{"formula": "Zn5Pd6Rh", "sg": "Cmmm, no. 65", "xc": "DFT-r2SCAN", "abs. cross section per particle volume (small sphere in water, 400–700 nm) [μm²/μm³]": 18, "abs. cross section per particle volume (small sphere in water, 700–1350 nm) [μm²/μm³]": 3.9}
{"formula": "Cu4Ti3Si4", "sg": "Immm, no. 71", "xc": "DFT-r2SCAN", "Cu–Si nearest-neighbor distance [Å]": 2.28, "Ti–Si nearest-neighbor distance [Å]": 2.69}
{"formula": "SnPb5Br12", "sg": "C2/m, no. 12", "xc": "r2SCAN+rVV10", "effective mass of electrons in the layer plane [m₀]": 0.34, "electron DOS effective mass [m₀]": 0.58, "N_c at room temperature [per cm³]": 1.1e+19, "energy separation to the next conduction band [eV]": 0.06, "hole effective mass m_h* [m₀]": 4.3, "in-plane hole mass [m₀]": 3.2}
{"formula": "Ga2Ru3La", "sg": "P6/mmm, no. 191", "xc": "DFT-r2SCAN", "reflectance at a wavelength of 450 nm [%]": 51, "reflectance at a wavelength of 550 nm [%]": 55, "reflectance at a wavelength of 633 nm [%]": 61, "reflectance at a wavelength of 650 nm [%]": 62}
{"formula": "Ir3La3Si", "sg": "C2/m, no. 12", "xc": "DFT-r2SCAN", "bare plasma frequency ω_pl [eV]": 2.18, "r.m.s. Fermi speed [×10⁵ m/s]": 2.87, "product of electrical resistivity ρ and carrier mean free path λ [×10⁻¹⁶ Ω m²]": 32.2, "lowest plasma frequency ω_p [eV]": 1.70, "ħω_p (max) [eV]": 2.54, "ρλ product along the best axis [×10⁻¹⁶ Ω m²]": 23.9}
{"formula": "Zn3Au6Cu", "sg": "P21/m, no. 11", "xc": "DFT-r2SCAN", "mean Bader charge on copper atoms [e]": 0.34, "mean Bader charge on gold atoms [e]": -0.38, "mean Bader charge on zinc atoms [e]": 0.65}
{"formula": "Pd3RhMn4", "sg": "Pmmm, no. 47", "xc": "DFT-r2SCAN", "Mn–Rh nearest-neighbor distance [Å]": 2.66, "Mn–Pd nearest-neighbor distance [Å]": 2.69}
{"formula": "C24H18Cl2N2PdS2", "sg": "P-1", "xc": "r2SCAN+rVV10", "electric field gradient (EFG) V_zz at nitrogen nuclei [×10²¹ V/m²]": -8.09, "quadrupole asymmetry parameter for nitrogen": 0.29, "N NQCC (absolute value) [MHz]": 4.00, "highest N NQR frequency [MHz]": 3.29, "electric field gradient (EFG) V_zz at sulfur nuclei [×10²¹ V/m²]": -16.8, "quadrupole asymmetry parameter for sulfur": 0.68}